[r²SCAN] Zn₂Ni₂La₃Si₄ (Immm, #71): mean Bader atomic volume of lanthanum = 22.0 Å^3, mean Bader atomic volume of nickel = 14.5 Å^3, mean Bader atomic volume of zinc = 18.8 Å^3, mean Bader atomic volume of silicon = 20.3 Å^3
[r²SCAN+rVV10] GaNiCa₂ (R3m, #160): mean Bader atomic volume of calcium = 24.5 Å^3, mean Bader atomic volume of nickel = 29.1 Å^3, mean Bader atomic volume of gallium = 29.4 Å^3
[r²SCAN] TaTi₂Mg (P4/mmm, #123): mean Bader atomic volume of magnesium = 9.9 Å^3, mean Bader atomic volume of titanium = 17.0 Å^3, mean Bader atomic volume of tantalum = 28.9 Å^3
[r²SCAN] La2Ni4InP3 (P-4m2): mean Bader atomic volume of lanthanum = 19.8 Å^3, mean Bader atomic volume of nickel = 13.1 Å^3, mean Bader atomic volume of indium = 17.5 Å^3, mean Bader atomic volume of phosphorus = 18.3 Å^3
[r²SCAN] GaTi₂Hf (Cmcm, #63): mean Bader atomic volume of hafnium = 17.1 Å^3, mean Bader atomic volume of titanium = 15.3 Å^3, mean Bader atomic volume of gallium = 24.3 Å^3
[r²SCAN] Bi3(TeO6)(BO3) (P63): mean Bader atomic volume of bismuth = 18.7 Å^3, mean Bader atomic volume of boron = 1.5 Å^3, mean Bader atomic volume of tellurium = 8.6 Å^3, mean Bader atomic volume of oxygen = 14.5 Å^3
[r²SCAN] beta-Pt₃Nb: mean Bader atomic volume of niobium = 11.7 Å^3, mean Bader atomic volume of platinum = 17.0 Å^3
[r²SCAN+rVV10] ZnICl (Cmmm, #65): mean Bader atomic volume of zinc = 14.2 Å^3, mean Bader atomic volume of iodine = 47.1 Å^3, mean Bader atomic volume of chlorine = 32.3 Å^3
[r²SCAN+rVV10] C₆H₄Cl₂CuN₂ (P2₁/c, #14): mean Bader atomic volume of copper = 10.7 Å^3, mean Bader atomic volume of carbon = 10.5 Å^3, mean Bader atomic volume of nitrogen = 17.8 Å^3, mean Bader atomic volume of hydrogen = 5.6 Å^3, mean Bader atomic volume of chlorine = 27.5 Å^3
[r²SCAN+rVV10] ZrRb₂Te₃ (C2/c, #15): mean Bader atomic volume of rubidium = 31.4 Å^3, mean Bader atomic volume of zirconium = 16.7 Å^3, mean Bader atomic volume of tellurium = 55.4 Å^3
[r²SCAN] PdIrRh (P3̄m1, #164): mean Bader atomic volume of rhodium = 13.8 Å^3, mean Bader atomic volume of iridium = 14.3 Å^3, mean Bader atomic volume of palladium = 14.6 Å^3
[r²SCAN] Pd₉Sc₂Sr (R3̄m, #166): mean Bader atomic volume of strontium = 17.4 Å^3, mean Bader atomic volume of scandium = 12.0 Å^3, mean Bader atomic volume of palladium = 19.1 Å^3